Calculated properties

α-cristobalite SiO2(101) with 4.9 Cl per nm², reaction MoOCl4 → MoOCl4(Cl)* (in which the surface's Si-Cl bond parts, with what it took from the surface in brackets), 1.63 nm² cell by ωB97M-V//r2SCAN+rVV10 (remark: r2SCAN+rVV10 missed its lab check on barriers) -> surface reaction barrier starting from the adsorbed state 1.69 eV, ΔE‡ relative to the separated reactants 1.15 eV
bare Cu(111), hydridodimethylaluminium adsorbed on a full inhibitor layer of aniline (bound by aniline → C6H6N* + ½ H2; 5.4 per nm²), 1.48 nm² cell by rev-vdW-DF2//r2SCAN+rVV10 (remark: not checked against measurements) -> molecular E_ads, negative for exothermic adsorption -0.36 eV
model native oxide of Mo: a-MoO3, 4.1 OH nm⁻², reaction O-[C4H12NSi]* + HfCl4 → O-HfCl3* + [C4H12NSi]Cl at a full inhibitor layer of bis(dimethylamino)dimethylsilane (bound by SiMe2(NMe2)2 + H* → SiC4H12N* + C2H7N; 2.0 per nm²), 1.46 nm² cell by r2SCAN+rVV10 (remark: an unconfirmed saddle; one patch of a glass that a learned potential made) -> Bader charge of the reacting O atom at the transition state -1.03 e, Bader charge of the reacting Si atom at the transition state 2.88 e, Bader charge of the reacting Hf atom at the transition state 2.53 e, Bader charge of the reacting Cl atom at the transition state -0.67 e
clean tungsten (110) surface, reaction [C4H9S]* + WCl5 → Cl* + [C4H9S]WCl4 at a full inhibitor layer of butanethiol (bound by BuSH → C4H9S* + ½ H2; 6.1 per nm²), 1.48 nm² cell by r2SCAN+rVV10 (remark: not checked against measurements; a higher saddle may lie on the way; an inhibitor lifts off the surface, over an unknown barrier; includes a rearrangement of the surface; the top may be a constrained point on the way into the layer) -> ΔE‡ relative to the separated reactants 1.34 eV
TiN(100) (clean surface), reaction C4H7O* + H2 → butanal + H* at a full inhibitor layer of butanal (bound by butanal → C4H7O* + ½ H2; 5.6 per nm²), 1.78 nm² cell, gas at 10 Pa by transition-state theory on optB88-vdW//r2SCAN+rVV10 (remark: r2SCAN+rVV10 missed its lab check on layers' densities and losses) -> Arrhenius activation energy referenced to the adsorbed state at 250 °C 0.74 eV, log10 k_fwd (k_fwd in s⁻¹, adsorbed reactant) at 250 °C 5.4, log10(k_rev/s⁻¹) at 250 °C 11.9, −kB d ln k_des/d(1/T) of the gaseous product at 250 °C 1.12 eV, log10 of the desorption rate constant of the gaseous product in s⁻¹ at 250 °C 8.2, log10 of the reaction probability at 250 °C -13.6
amorphous Si2N2O surface terminated with 1.7 NH2, 3.4 OH and 3.4 NH groups per nm², reaction Ru(dmbd)(CO)3 → Ru(dmbd)(CO)2* + CO (Ru(dmbd)(CO)3 = tricarbonyl(2,3-dimethylbutadiene)ruthenium), 1.18 nm² cell, gas at 10 Pa by transition-state theory on ωB97M-V//r2SCAN+rVV10 (remark: r2SCAN+rVV10 missed its lab check on sticking probabilities; its edge-sharing tetrahedra may be unusually reactive; one patch of a glass that a learned potential made; the slab has a lower form) -> Arrhenius activation energy referenced to the adsorbed state at 250 °C 1.74 eV, log10 k_fwd (k_fwd in s⁻¹, adsorbed reactant) at 250 °C -3.5, log10(k_rev/s⁻¹) at 250 °C 7.8, log10 of the reaction probability at 250 °C -14.7
clean ruthenium (0001) surface, reaction C6H18NSi2* + H2 → SiMe3(NHSiMe3) + H* at a full inhibitor layer of hexamethyldisilazane (bound by SiMe3(NHSiMe3) → Si2C6H18N* + ½ H2; 1.9 per nm²), 1.57 nm² cell by optB88-vdW//r2SCAN+rVV10 (remark: r2SCAN+rVV10 missed its lab check on layers' densities and losses; a barrierless path may exist; a higher saddle may lie on the way) -> ΔE‡ relative to the separated reactants 0.29 eV, largest barrier from a minimum on the path itself 1.17 eV
amorphous HfO2 with 6.7 OH/nm², reaction O-H* + HfCl4 → O-HfCl3* + HCl at a full inhibitor layer of 1,2-ethanedithiol (bound by ethanedithiol + OH* → C2H5S2* + H2O; 3.3 per nm²), less one molecule per cell,, 1.19 nm² cell by r2SCAN+rVV10 (remark: not checked against measurements; one patch of a glass that a learned potential made) -> energy of the separated products relative to the separated reactants -0.53 eV